Computed values

crystal & system & theory & remark & log10(reaction probability per collision from the gas) at 300 °C, site blocking by the layer ignored \\
\hline
dissociation of adsorbed N2H4 into 2 adsorbed NH2 on Ru(0001) at an acac precoverage of 1.9 nm⁻² & 1.59 nm² cell, acac: acetylacetonate & harmonic transition-state theory on rev-vdW-DF2 & this method missed its lab check on clean surfaces' barriers; any barrier to entering the layer is left out & 0.0 \\